DFT results

[r2SCAN+rVV10] NbTeS [R3m, rhombohedral] (remark: the magnetic order is undecided): largest atomic moment = 0.41 μB, magnetisation = 0.13 T, size of the spin polarisation at Fermi level = 74 %, lead of parallel spins over the best other order = 0.0 meV per magnetic atom
[r2SCAN0] Sc₈RuSi₇O₂₈ [Cm, monoclinic]: volume = 12 Å³/atom
[r2SCAN+rVV10] Li7NbO6 [R3]: formation energy = -2.4 eV/atom
[r2SCAN] BaMg₂(PO₄)₂ [P3̄, trigonal]: electronic permittivity by r2SCAN = 2.37
[r2SCAN] ordered TiGe₀.₁₂₅Si₀.₈₇₅ [P1̄, triclinic], (11̄1) slab: surface energy = 1.5 J/m2
[r2SCAN+rVV10] InSbS₂ [R3̄m, rhombohedral]: shear modulus = 19 GPa, Young's modulus = 52 GPa
[r2SCAN] Hf₂Mn₃Ni [R3̄m, rhombohedral]: largest atomic moment = 3.13 μB, magnetisation = 0.97 T, size of the spin polarisation at Fermi level = 8 %, lead of parallel spins over the best other order = 14 meV per magnetic atom
[r2SCAN] Mo₂MnB₂ [P4/mbm, tetragonal]: energy of the cheapest swap of two unlike atoms = 1.43 eV